{"formula": "(100)-oriented GaAl4P2As3 surface", "sg": "Imm2, orthorhombic", "case": "slab thickness = 5.9 Å", "xc": "HSE06", "surface energy γ [J m⁻²]": 0.9}
{"formula": "(100)-oriented SrCu2SiS4 surface", "sg": "I-42m, tetragonal", "case": "slab thickness = 9.2 Å", "xc": "PET-OMat-S (machine-learned potential)", "surface energy γ [J m⁻²]": 0.3}
{"formula": "(101)-oriented La2Pd2O5 surface", "sg": "P42/m, tetragonal", "case": "slab thickness = 8.5 Å", "xc": "r2SCAN", "surface energy γ [J m⁻²]": 1.4}
{"formula": "Ta3WC3", "sg": "R3m", "case": "(11-20) surface, 6.1 Å film", "xc": "PBEsol", "surface energy γ [J m⁻²]": 3.6}